Calculated properties

[HSE06 on r2SCAN geometries] amorphous multicomponent oxide with In, Ga and Zn cations in a mole ratio of 2:1:3, O atom (bonded to 4 In; 3.93 Å from the defect) at interstitial H (charge -1; as a hydroxyl; nearest metals Zn at 2.3 Å, In at 2.5 Å, Zn at 2.6 Å, In at 2.8 Å and In at 2.8 Å) (remark: such values missed their lab check; a learned potential made the glass; it may ionize in a larger cell; metals trap two of the electrons, and in HSE06 such forms are almost never as stable as charge +1; the sign means little, as η is near 1): ¹⁷O quadrupole coupling C_Q (eQV_zz/h) = -2.05 MHz
[PBEsol] isolated Pt adatom on Rh(111) (remark: the same calculation in r2SCAN+rVV10 missed its lab check on metal adatoms): energy of adsorption from the free atom (negative for stable adsorption) = -5.228 eV
[r2SCAN+rVV10] GaAs(110) slab, initially bare, with H surface coverage of 11.8 atoms per square nanometre, 1.35 nm² surface cell (remark: a rebuilt layer, which a real surface needn't reach): mean Bader charge on the unmodified surface, lifted Ga bonded to 2 added H = 0.68 e, mean q_Bader(Ga) after modification, lifted surface Ga bonded to 2 added H atoms = 0.99 e, average length of the intact Ga–As back bonds before surface modification (lifted surface Ga bonded to 2 added H) = 2.417 angstrom, d_avg of uncleaved gallium–arsenic back bonds once the surface is modified (lifted surface Ga carrying 2 added H) = 2.515 angstrom
[RPBE on r2SCAN geometries] zirconium diboride (P6/mmm), vacancy-assisted vanadium migration, Zr sublattice, paired with V_Zr, rich limits at the elemental references or the onset of spontaneous vacancy formation, other compounds not considered (remark: the same calculation in r2SCAN missed its lab check; may not be converged with the cell's size; diffusion in real samples may be far faster): activation energy for diffusion including vacancy formation in the zirconium-rich limit = 10.09 eV, activation energy for diffusion including vacancy formation in the boron-rich limit = 7.10 eV
[HSE06] ordered Hf0.5Zr0.5O2 (Pc), scandium replacing hafnium adjacent to the hydrogen interstitial, ordered phase of the alloy, minimum-energy defect configuration at each q (remark: not checked against measurements): ΔE^f (q = 0, hydrostatic, ΔV/V0 = -1.5%) = 31 meV, ΔE^f (q = 0, hydrostatic, ΔV/V0 = +1.5%) = -35 meV, E_form(ε_biax = -2%) − E_form(ε_biax = 0), (001) plane, q = 0 = 16 meV, E_form(ε_biax = +2%) − E_form(ε_biax = 0), (001) plane, q = 0 = -37 meV, change in defect formation energy at -1% strain under uniaxial stress along [100], charge state 0 = 5 meV, change in defect formation energy at +1% strain under uniaxial stress along [100], charge state 0 = -4 meV
[ωB97M-V/SMD//B3LYP-D4 with no outer waters] [Mg(C6H5O7)(OH)(H2O)2]²⁻(aq), octahedral, singlet, ligand bound by 1 alcohol OH and 2 carboxyl O, protonated at coordinated alcohol O; ligand, in any protonation state: citrate: smallest Wiberg bond index for carboxy O atoms bound to Mg = 0.09, highest WBI among the bonds from Mg to the ligand's carboxyl O atoms = 0.10, WBO for the Mg–alcohol OH bond of the ligand = 0.08, magnesium–hydroxo Wiberg bond order (WBO) = 0.14, Wiberg index of the magnesium–water bond = 0.08
[r2SCAN + T-matrix] alpha-germanium, substitutional lithium, relaxed off-site Li, interstitial–vacancy-like configuration, defect charge -3 (remark: not checked against measurements; rough, as its electronic state depends on the k-points; rough, as an atom is too loosely held to be harmonic; sensitive to a small gap between the defect's levels): lowest phonon resonance frequency (sharp or broad resonance) in the scattering phase shifts = 1.6 THz
[r2SCAN ΔSCF on r2SCAN+rVV10 geometries] hydroxylated monoclinic HfO2(-111) surface (2.3 terminal OH/nm², 2.3 bridging OH/nm²), C atom (in C6H15O3Ti; bonded to H, O and 2 C; one of 2 alike) of the adsorbed product of the step O-Ti(OiPr)3* + H2O → O-Ti(OH)(OiPr)2* + iPrOH (earlier: Ti(OiPr)4 binds at O-H and loses OiPr as iPrOH), θ = 0.76 nm⁻² (remark: not checked against measurements; the product may have lower forms): core-level C 1s binding-energy shift (relative to C bonded to H, O and 2 C in gaseous Ti(OiPr)4) = -0.44 eV, initial-state part of the C 1s shift (relative to C bonded to H, O and 2 C in gaseous Ti(OiPr)4) = 0.57 eV, final-state (screening) part of the C 1s shift (relative to C bonded to H, O and 2 C in gaseous Ti(OiPr)4) = -1.01 eV
[RPBE on r2SCAN geometries] dinickel silicide (Pnma), solute Fe atoms, element-rich limits at μi = μi(pure element) or where a vacancy formation energy reaches zero, other compounds neglected (remark: the same calculation in r2SCAN missed its lab check): equilibrium activation energy for diffusion by the Ni vacancy mechanism, relative to its most stable site (Ni-rich limit) = 2.63 eV, Q (V_Ni mechanism, equilibrium, Si-rich, from the most stable site) = 1.43 eV
[DD-r2SCAN] c-silicon, substitutional arsenic adjacent to the nitrogen interstitial, total spin moment of 0 μB in the +2 charge state and 1 μB in the +1 charge state (remark: one charge is never the lowest (negative U); the pair isn't bound at some charges; other motions may carry the capture; such barriers missed their lab check, and real ones can be far lower): Marcus activation energy for electron capture by the defect in charge state +2 = 1.58 eV
[HSE06 on r2SCAN geometries] amorphous Ga-Zn mixed oxide with a molar Ga-to-Zn ratio of 5:1, O atom (bonded to 3 Ga at 1.81 to 2.00 Å), quenched sample no. 6, free of defects (remark: such values missed their lab check; a learned potential made the glass): ¹⁷O quadrupole coupling C_Q (eQV_zz/h) = 5.17 MHz
[harmonic transition-state theory on r2SCAN+rVV10//rev-vdW-DF2] step NH3* + F* -> NH2* + HF* over Al-terminated D0₂₃ ZrAl3(110) (remark: the same calculation in rev-vdW-DF2 missed its lab check on barriers; a lower minimum lies just before the saddle): log10 of the forward rate constant in s⁻¹ at 200 °C, per site at unit coverages = -5.4, log10 of the forward rate constant in s⁻¹ at 300 °C, per site at unit coverages = -2.3, log10 of the forward rate constant in s⁻¹ at 400 °C, per site at unit coverages = -0.2